| Crystal | System | Theory | Remark | E − E_Pca2_1 [meV per formula unit] |
|---|---|---|---|---|
| vacancy-compensated Lu-doped Hf0.5Zr0.5O2 in the antipolar Pbca structure, 12.5% Lu on cation sites, 3.12% V_O on O sites | stress-free, one quasi-random Hf14Zr14Lu4O62 cell | LDA | not checked against measurements | -1.7 |
| Al,Ta co-doped antipolar orthorhombic Pbca Hf0.5Zr0.5O2 with 12.5% Al and 12.5% Ta on the cation sites | stress-free, one quasi-random Hf12Zr12Al4Ta4O64 cell | HSE06 on r²SCAN+rVV10 geometries | not checked against measurements | 37.3 |
| vacancy-compensated Mg-doped HfO2 in the antipolar Pbca structure, 9.38% Mg on cation sites, 4.69% V_O on O sites | stress-free, one quasi-random Hf29Mg3O61 cell | GGA-PBEsol | not checked against measurements | -14.2 |
| (Lu, Nb)-codoped t-ZrO2 (P42/nmc) with dopants on 3.12% and 3.12% of cation sites, respectively | stress-free, one quasi-random Zr30LuNbO64 cell | GGA-PBEsol | the same calculation in r2SCAN+rVV10 missed its lab check | 22.8 |
| antipolar orthorhombic (Pbca) HfO2 with Zr on 50% of the cation sites, with the dopants filling adjacent cation planes in turn, normal to the polar phase's c axis | stress-free, Hf16Zr16O64 cell | LDA | not checked against measurements | -15.8 |
| antipolar orthorhombic (Pbca) HfO2 with Yb on 12.5% of the cation sites and compensating vacancies on 3.12% of the O sites | stress-free, one quasi-random Hf28Yb4O62 cell | LDA | not checked against measurements | -3.4 |
| tetragonal (P42/nmc) HfO2 with Mg on 6.25% of the cation sites and compensating vacancies on 3.12% of the O sites | stress-free, one quasi-random Hf30Mg2O62 cell | LDA | the same calculation in r2SCAN+rVV10 missed its lab check; the tetragonal cell is distorted, and is tetragonal only on average | 5.3 |
| antipolar orthorhombic (Pbca) ZrO2 with Y on 6.25% of the cation sites, Ga on 6.25% of the cation sites and compensating vacancies on 3.12% of the O sites | stress-free, one quasi-random Zr28Y2Ga2O62 cell | HSE06 on r²SCAN+rVV10 geometries | not checked against measurements | 10.3 |